CaMgNH (I4₁md, no. 109) was studied in PBE+D3(BJ), where its electron effective mass equals 0.80 m_e.

Within DFT (PBEsol), BaSrNb2O6 (Fm-3m) is found to have a density of states within about 0.2 eV of the Fermi level of 0.248 states/eV per atom, a shear modulus (Hill average) of 91.50 GPa, a Young's modulus (Hill average) of 236.2 GPa, an elastic constant C11 of 363.5 GPa, an elastic constant C12 of 100.7 GPa and an elastic constant C44 of 71.55 GPa.